* methylated amorphous SiO2 with 2.8 Si-CH3/nm² and 1.4 OH/nm² (model of SiOCH), reaction OH* + aniline → NHPh* + H2O, in-plane cell area 1.45 nm²: r2SCAN+rVV10 (remark: one patch of a glass that a learned potential made; the slab may have a lower form) dTS(H–O) of the bond formed in the reaction 1.21 angstrom, dTS(Si–N) of the bond formed in the reaction 1.84 angstrom, N–H separation at the saddle point for the bond that breaks 1.30 angstrom, Si–O separation at the saddle point for the bond that breaks 1.95 angstrom, lower limit of the transition-state imaginary frequency 1103 cm⁻¹